Crystal, System, Functional, Remark, Lower limit of log10 of the uptake rate on bare Si over that on dried SiO2 (500 °C)
"bare Si(100), with buckled dimers (p(2×2)) versus dried amorphous SiO2, with strained, exposed Si and 1.4 free OH per nm²", "initial uptake of SiCl4 with no inhibitor, p_precursor = 10 Pa", transition-state theory on r²SCAN+rVV10 (no better than guessing on published processes), "this method missed its lab check on sticking probabilities; first steps on ideal surfaces, not a film's selectivity; one patch of a glass that a learned potential made; the limits are for a further step that takes 1 s or no time; the slab has a lower form; this approach missed its lab check on selectivity; uptake on bare Si may be too low", 1.7